{"formula": "LiMnAlF₆", "sg": "R3, #146", "xc": "DFT (PBE)", "computed minimum direct energy gap [eV]": 2.82}
{"formula": "Tl₅Mo₆Te₈", "sg": "Pm, #6", "case": "no spin", "xc": "DFT (r2SCAN)", "E_form [eV/atom]": -0.33}
{"formula": "NaVTeO6", "sg": "P3", "xc": "DFT (r2SCAN)", "maximum longitudinal piezoelectric modulus e_max [C m⁻²]": 0.10, "maximum longitudinal piezoelectric strain coefficient d [pC/N]": 2.0, "maximum piezoelectric voltage constant g_33 over all directions [mV m/N]": 15.3, "orientation-optimized shear piezoelectric coefficient [pC/N]": 9.6, "hydrostatic piezoelectric charge coefficient [pC/N]": 0.4, "highest electromechanical coupling k² of a plate in the thickness-longitudinal mode [%]": 0.1}
{"formula": "Fe₄PtP", "sg": "P-3m1, #164", "xc": "DFT (r2SCAN)", "E_form [eV/atom]": -0.12}